Calculations on MgB$_{2}$O$_{4}$ (I4/m) with DFT (PBEsol) yield a C$_{33}$ of 438.2 GPa, a C$_{44}$ of 30.01 GPa, a Hill-averaged Poisson ratio of 0.128, a polycrystalline P-wave velocity of 7.042 km s⁻¹, a shear sound speed (polycrystalline) of 4.600 km s⁻¹ and a Θ$_{D}$ (elastic) of 709.8 K.

Calculations on C$_{18}$H$_{10}$Cl$_{2}$O$_{2}$S$_{2}$ (P$\bar{1}$) (under an applied pressure of 1 GPa) with mBJ (remark: doubtful) yield an electron effective mass of 5.80 m0.